GGA-PBEsol run on tetragonal MgMn2B2 in No. 139 finished: compression modulus = 211 GPa
HSE run on monoclinic MgGaSiN3 in No. 9, -1% biaxial strain in the (001) plane finished: atomic volume = 10.7 Å³ per atom
SevenNet-l3i5 (machine-learned potential) run on rhombohedral Sr2CuO2I in No. 166 finished: atomic volume = 24.6 Å³ per atom
r2SCAN+D3(BJ) run on thiourea (CH4N2S) in No. 62, +1.2% uniaxial strain along [001] finished: calculated Eg^dir = 3.717 eV